Cu2SnO3 (Imm2) by HSE06 + spin-orbit coupling → undoped a-axis Seebeck coefficient at 300 K 4 μV K⁻¹, undoped a-axis Seebeck coefficient at 600 K 9 μV K⁻¹, undoped a-axis Seebeck coefficient at 900 K 7 μV K⁻¹, S_b (undoped, 300 K) -48 μV K⁻¹, S_b (undoped, 600 K) -60 μV K⁻¹, S_b (undoped, 900 K) -72 μV K⁻¹